We ran PBEsol on r2SCAN geometries on a Li substitutional on Si (Li$_{Si}$) in Ni$_{3}$Si in Pm$\bar{3}$m, #221 (chemical potentials bounded by the elemental phases or spontaneous vacancy formation, competing compounds not considered) (remark: not checked against measurements) and found that its defect formation energy of dissolved Li, Ni-rich chemical potentials, bulk Li reference is 0.21 eV and its defect formation energy of dissolved Li, Si-rich chemical potentials, bulk Li reference is 2.32 eV. We ran TASK on r2SCAN geometries on substitutionally In-doped Zn$_{2}$SnO$_{4}$ (P$_{4122}$) (6.25% of Zn sites, 1.5×10²¹ cm⁻³) (charge-neutral periodic doping, site bonded to 6 oxygen atoms, cell fixed to the undoped r2SCAN lattice, dopant site symmetry 2, no spin-orbit interaction) (remark: not checked against measurements; another form is close in energy, and other methods may prefer it) and found that its shift of the valence band maximum on doping, referenced to the host atomic cores is -0.072 eV, its Bloch spectral weight of the VB edge is 95 %, its In contribution to the valence band maximum is 0.1 %, its E$_{C}$(doped) − E$_{C}$(undoped) with the host cores aligned is -0.173 eV, its Bloch spectral weight of the CB edge is 99 % and its In character of the CBM is 3.1 %. We ran r2SCAN+rVV10 on the etch step (*N)2(*NH)SiCl + HCl(g) + H2O(g) → (*N)2SiCl2···*NH2 + H2O(g) (HCl adding across the Si-N back bond (to *NH), with H2O as the proton's relay) on β-Si$_{3}$N$_{4}$(0001) at surface densities of 6.0 Cl nm⁻² and 6.0 NH nm⁻² (computational cell spanning 1.50 nm² in the surface plane) (remark: one edge is a state of the slab's back) and found that its vacuum-aligned HOMO level of the starting slab is -6.42 eV, its pre-reaction lowest unoccupied energy level of the slab with respect to vacuum is -1.85 eV, its E$_{HOMO}$ − E$_{vac}$ of the slab (after the step, any gaseous product desorbed) is -6.61 eV and its lowest unoccupied energy level of the slab relative to vacuum after the reaction step and removal of any gaseous product is -2.32 eV. When a Ge atom (bonded to 1 Si at 2.43 Å and 2 Ge at 2.46 to 2.61 Å; 2.0 Å from the defect's centre; 4.9 Å into the Si0.5Ge0.5 from the interface) at a Si vacancy (charge -1; spin moment 1 μB; 3.5 Å into the Si0.5Ge0.5 from the interface) in a stack of pseudomorphic Si0.5Ge0.5 on Si(001) is calculated with r2SCAN ΔSCF on HSE06 geometries (remark: atoms' shifts narrowly missed their lab check; one small model of the interface; the mean of any spin-split line; includes a move of the unpaired electrons, which photoemission may not show), the ΔE$_{B}$(Ge 2p) relative to the same atom in the defect-free system is -0.40 eV. When gaseous Rh(NH2)F5 is calculated with ωB97M-V//ωB97X-D3(BJ) (remark: spin-contaminated), the energy of the quartet relative to the doublet is 4.8 kJ/mol. When a C–Al defect pair (C$_{O}$–Al$_{Zr}$) in ordered Hf$_{0.5}$Zr$_{0.5}$O$_{2}$ in Pc, #7 (polar orthorhombic phase, Hf and Zr in alternate (001) planes, charge 0, spin 1/2, on the O site with 1 Hf and 2 Zr at a mean 2.11 Å, about C1 symmetry, nucleus: O with 1 Zr at 2.03 Å and 2 Hf at 2.04 to 2.12 Å, 3.07 Å from the atom with the most spin) is calculated with r2SCAN on HSE06 geometries (remark: the sign means little, as η is near 1), the electric quadrupole interaction constant eQV_zz/h of O-17 is -0.68 MHz. When Pca21-phase HfO$_{2}$ doped with 3.12% La and 3.12% Y (cation-site basis) and containing 1.56% compensating O vacancies (O-site basis) (fully relaxed, one Hf$_{30}$LaYO$_{63}$ SQS, lowest unconstrained polarization switching pathway found for 32 f.u.) is calculated with LDA (remark: not checked against measurements), the barrier height for polarization switching is 47.0 meV per formula unit. We ran dielectric-dependent range-separated hybrid r2SCAN on Si at the Ge site of monolayer GeSe in its puckered, phosphorene-type phase (free-standing) (remark: the defect holds the carrier little better than the perfect sheet does; one charge is never the lowest in HSE06 (negative U); such values missed their lab check) and found that its charge-state transition level (0/-1) referenced to the VBM is 2.46 eV, its charge-state transition level (0/-1) under the CBM is 0.20 eV and its charge-state transition energy E(0/-1) on the absolute vacuum scale is -3.06 eV. When a Ga–Al defect pair (Ga$_{Ge}$–Al$_{Ge}$) in rutile GeO$_{2}$ (charge -1, spin 1/2, about Cs symmetry, nucleus: O with 1 Ge at 1.95 Å, 1 Al at 1.98 Å and 1 Ga at 2.05 Å, with the most spin) is calculated with r2SCAN on HSE06 geometries, the electric quadrupole interaction constant eQV_zz/h of O-17 is -6.53 MHz and the atomic spin population (Voronoi partitioning) is 0.582 electrons. When beryllium- and hafnium-codoped wurtzite AlN, with 25% and 25% of cation sites occupied, respectively (fully relaxed, one Al$_{24}$Be$_{12}$Hf$_{12}$N$_{48}$ SQS, lowest unconstrained polarization switching pathway found for 48 f.u.) is calculated with r2SCAN (remark: not checked against measurements), the barrier height for polarization switching is 49.8 meV per formula unit. We ran PBE0-D3(BJ)//ωB97X-D3(BJ) on gaseous Ni(CO)2(NCMe) (name: (acetonitrile)dicarbonylnickel) (remark: not checked against measurements) and found that its first VDE of the corresponding monoanion is 0.81 eV. When an ordered monolayer of the alcohol C4H10O (R-OH → RO* + ½ H2, R = butyl) on (111) face of bare silver (5.56 molecules per square nanometre, with 2 in the computational cell) is calculated with optB88-vdW on rev-vdW-DF2 geometries (remark: not checked against measurements; noisy by about 0.05 eV), the work function of the surface without the monolayer is 4.79 eV.